First-principles data

1. LaMg₄Pd in Cmcm, #63, spin-orbit: if heavy: phonons alone in r2SCAN, at 300 K phonon contribution to the electrical resistivity at 300 K 41.51 μΩ·cm, electron MFP at 300 K (r²SCAN, incl. SOC correction if any) 4.3 nm
2. Ca2YAu3 in Cmcm, spin-orbit: if heavy: the Boltzmann equation for a metal (on r2SCAN's electron-phonon coupling, with PBEsol's spin-orbit correction) phonon contribution to the electrical resistivity at 300 K 23.83 μΩ·cm, phonon-limited resistivity at 300 K along the most conductive direction (r2SCAN, with any spin-orbit correction) 17.26 μΩ·cm, r2SCAN electrical resistivity anisotropy ratio (max/min, including any SOC correction) 3.51, electron MFP at 300 K (r²SCAN, incl. SOC correction if any) 10.6 nm, Drude momentum relaxation time of electrons at 300 K in r2SCAN, with any spin-orbit coupling correction included 17.0 fs, ρ(300 K) for 8 nm × 8 nm wire (r2SCAN, SOC-corrected where applicable) 29.3 μΩ·cm
3. Zr₃FeCo₈ in P4̄m2, #115: phonons alone in PBEsol, with the spins held in order, at 300 K phonon contribution to the electrical resistivity at 300 K 55.97 μΩ·cm, phonon-limited electron mean free path at 300 K 4.4 nm
4. Zr2Ni3 in Cmcm, spin-orbit: if heavy: phonons alone in r2SCAN, at 300 K phonon contribution to the electrical resistivity at 300 K 50.07 μΩ·cm, electron MFP at 300 K (r²SCAN, incl. SOC correction if any) 3.8 nm; vs observed: Zr2Ni3 (amorphous): resistivity 175 μΩ cm
5. Cu₂MnSe₄ in P3̄m1, #164: phonons alone in PBEsol, with the spins held in order, at 300 K phonon contribution to the electrical resistivity at 300 K 53.26 μΩ·cm, phonon-limited electron mean free path at 300 K 10.5 nm
6. Ca₂Rh₃P in P4₁32, #213, spin-orbit: if heavy: phonons alone in r2SCAN, at 300 K phonon contribution to the electrical resistivity at 300 K 57.25 μΩ·cm, electron MFP at 300 K (r²SCAN, incl. SOC correction if any) 5.5 nm
7. FeCo₃Ge in R3m, #160: phonons alone in PBEsol, with the spins held in order, at 300 K phonon contribution to the electrical resistivity at 300 K 8.78 μΩ·cm, phonon-limited electron mean free path at 300 K 16.2 nm
8. MnPd₃Ge₂ in Pmc2₁, #26: phonons alone in PBEsol, with the spins held in order, at 300 K phonon contribution to the electrical resistivity at 300 K 30.94 μΩ·cm, phonon-limited electron mean free path at 300 K 10.6 nm